Task: estimate the transition-state theory on optB88-vdW//r2SCAN+rVV10 (no better than guessing on published processes) result for the initial uptake of MoO2Cl2 with no inhibitor on bare Mo(110) versus GaN(0001), with OH on three in four of the top Ga atoms and H2O on the rest (precursor at 10 Pa) (remark: r2SCAN+rVV10 missed its lab check on sticking probabilities; first steps on ideal surfaces, not a film's selectivity; the limits are for a further step that takes 1 s or no time; the slab has a lower form; this approach missed its lab check on selectivity; uptake on GaN may be too low; uptake on Mo(110) may be too high).
Answer: lower bound on the base-10 logarithm of the uptake rate on Mo(110) relative to GaN at 250 °C 0.8, lower bound on the base-10 logarithm of the uptake rate on Mo(110) relative to GaN at 400 °C 2.1, lower bound on the base-10 logarithm of the uptake rate on Mo(110) relative to GaN at 550 °C 2.9, upper bound on log10 of the uptake-rate ratio, Mo(110) to GaN, at 250 °C 4.0, upper bound on log10 of the uptake-rate ratio, Mo(110) to GaN, at 400 °C 4.6 and upper bound on log10 of the uptake-rate ratio, Mo(110) to GaN, at 550 °C 5.0